Calculated properties

| crystal | case | functional | remark | result |
|---|---|---|---|---|
| gas-phase conversion of Sc(N(CH₃)₂)3 to Sc(N(CH₃)₂)2(SiH₃) by Si₂H₆ with elimination of SiH₃N(CH₃)₂ | - | r2SCAN-D4//ωB97X-D3(BJ) | not checked against measurements | transition-state enthalpy at 298 K (relative to the separated reactants, singlet path, step 2 of 2) -18.4 kJ/mol |
| the gas-phase ligand exchange Ti(N(CH3)2)2Cl2 + SiH2Cl2 → Ti(N(CH3)2)Cl3 + SiH2ClN(CH3)2 | - | r2SCAN-D4//ωB97X-D3(BJ) | not checked against measurements; a lower saddle may exist | transition-state enthalpy at 298 K (relative to the separated reactants, singlet path, step 1 of 2) 14.8 kJ/mol |
| oxidative addition RhH(PF₃)₃(g) + SiH₄(g) → RhH₂(SiH₃)(PF₃)₃(g) | - | r2SCAN-D4//ωB97X-D3(BJ) | the same calculation in ωB97M-V missed its lab check on activation energies; a far lower saddle may exist | transition-state enthalpy at 298 K (relative to the separated reactants, singlet path, step 2 of 2) -51.0 kJ/mol |
| gas-phase silylation Ir(Me-amd)(CO)2 + Si2H6 → Ir(SiH3)(CO)2 + SiH3N(C(CH3)(NCH3))(CH3) | Me-amd: N,N'-dimethylacetamidinate | PBE0-D3(BJ)//ωB97X-D3(BJ) | not checked against measurements | transition-state enthalpy at 298 K (relative to the separated reactants, singlet path, step 1 of 2) 32.6 kJ/mol |
| the gas-phase oxidative addition Ir(C2H4)(acac) + CH4 → IrH(C2H4)(acac)(CH3) | acac: acetylacetonate | r2SCAN-D4//ωB97X-D3(BJ) | the same calculation in ωB97M-V missed its lab check on activation energies | transition-state enthalpy at 298 K (relative to the separated reactants, singlet path, step 2 of 2) -85.6 kJ/mol |
| gas-phase silyl group transfer between IrCl(CO)₃ and SiHCl₃ producing Ir(SiCl₃)(CO)₃ and HCl | - | PBE0-D3(BJ)//ωB97X-D3(BJ) | not checked against measurements | transition-state enthalpy at 298 K (relative to the separated reactants, singlet path, step 1 of 2) 33.6 kJ/mol |
| the gas-phase ligand exchange Sc(MeCp)3 + Al(CH3)3 → Sc(MeCp)2(CH3) + Al(MeCp)(CH3)2 | - | PBE0-D3(BJ)//ωB97X-D3(BJ) | not checked against measurements | transition-state enthalpy at 298 K (relative to the separated reactants, singlet path, step 1 of 2) 0.7 kJ/mol |
| vapor-phase ligand metathesis of WOF₄ with In(CH₃)₃ giving WO(CH₃)F₃ and In(CH₃)₂F | - | PW6B95-D3(BJ)//ωB97X-D3(BJ) | not checked against measurements | transition-state enthalpy at 298 K (relative to the separated reactants, singlet path, step 2 of 2) 4.3 kJ/mol |